First-principles data

DFT (r2SCAN) run on ZnGa2O4 spinel finished: energy released upon reaction with solid Ni = 0.00 eV per Ni atom, first-step nickel uptake by weight of starting material = 0.0 %
DFT (r2SCAN) run on triclinic ordered TiGe0.125Si0.875 (P-1) finished: energy released upon reaction with solid Ni = 1.03 eV per Ni atom, first-step nickel uptake by weight of starting material = 63.0 %